crystal	space group	theory	remark	result
SrMgPt2Al	I-4m2	r²SCAN+SOC	-	electronic DOS in a window of about ±0.2 eV centered on the Fermi energy 0.397 states/eV per atom
Mg₂SSe₂Zn	Imm2, no. 44	r²SCAN+D4	-	V/N 23.6 Å³/atom
Br₂F₄HfK₂	C2/m, no. 12	GGA-PBEsol	-	G_VRH 5.60 GPa; modulus of elasticity (Hill average) 15.01 GPa; ω_max(Γ) of the simulation cell 579.6 cm-1; Voigt-Reuss-Hill Poisson ratio ν_VRH 0.341; longitudinal sound velocity vl (polycrystalline) 2.608 km s⁻¹; transverse wave speed cT in a polycrystalline solid 1.281 km s⁻¹
AgMg₃Zn₂	Amm2, no. 38	GGA-PBEsol	without LO-TO splitting	ω_max(Γ) 298 cm-1
HfNb₂O₈Sr	P-3m1, no. 164	GGA-PBEsol	-	V/N 16.8 Å³/atom
Al₃AuSi₂Zr₃	P-62m, no. 189	vdW-DF3-opt1	-	ΔHf -0.65 eV per atom
Ag₂CuNb	P4/mmm, no. 123	GGA-PBEsol	-	lowest zone-center optical phonon frequency (negative if imaginary) 52.31 cm-1
Ta4C2Se2TeS	Cm	r²SCAN+rVV10	-	V/N 17.8 Å³/atom